monoclinic platinum palladium telluride (PtPd3Te8) [C2/m, no. 12], P on the Te site (site 2 of 3), 1 of 24 replaced by PBEsol+DMFT => largest long-lived d-shell local moment in the paramagnetic state 0.037 Bohr magnetons, largest instantaneous d-shell magnetic moment 0.826 Bohr magnetons
Fe5Pt5Pd2, (100) film, about 12 Å thick (on the ordered crystal's own axes), with Co for the outermost Fe by HSE06 => theoretical band gap Eg 0.0 eV
Ag8Sb [I4/mmm], (100) surface, 8.7 Å film by r2SCAN => surface energy σ 0.9 J m-2
Y2Sc3GaN6 [C2/m], (100) surface, 20.6 Å film by rVV10 => E_vac − E_VBM 3.3 eV